Formula & System & Method & Magnetic moment within the ZnF's atomic spheres (at 13.54 fs) [μB] & Magnetic moment within the ZnF's atomic spheres (at 24.92 fs) [μB] & Magnetic moment within the ZnF's atomic spheres (at 40.88 fs) [μB] & Magnetic moment within the ZnF's atomic spheres (at 62.09 fs) [μB] & Magnetic moment within the ZnF's atomic spheres (at 88.87 fs) [μB] & Magnetic moment within the ZnF's atomic spheres (at 124.86 fs) [μB] \\
\hline
wurtzite ZnO(10-10), initially bare, with O replaced by 2 F at 0.7 per nm² & recoil ejection of ZnF from the surface, E$_{kick}$ = 8.314 eV away from the surface along its normal, on ZnF as a whole incl. bridging ligands, single run, 2 Zn-O, 1 Zn-F and 1 F-Zn anchoring bonds, Zn 1.36 Å below the topmost atom, 1.34 nm² cell, 0 K & r2SCAN molecular dynamics & 0.00 & 0.00 & 0.00 & 0.00 & 0.21 & 0.44 \\